Simulation summary

A Ga atom (bonded to 4 O; 3.80 Å from the defect) at interstitial H (charge -1; as a hydroxyl; nearest metals Ga at 2.5 Å, Ga at 2.5 Å, Ga at 2.7 Å, Ga at 3.2 Å and Ga at 3.2 Å) in amorphous Ga2O3 was studied in r²SCAN (remark: not checked against measurements; a learned potential made the glass; metals trap two of the electrons; without the cell's charged background, about 0.2 eV higher per unit of positive charge; with the core hole its sign may differ), where its initial-state Ga 1s binding energy relative to the average for gallium in the defect-free film equals 0.29 eV and its Ga 1s BE shift (initial state only, same atom, defective minus pristine) equals -0.16 eV.
Within r²SCAN, a Mg atom occupying a Ru lattice site in Ru1 Ti1 in Pm-3m (remark: not checked against measurements) is found to have a solution energy of Mg relative to bulk Mg and bulk Ru of 2.36 eV.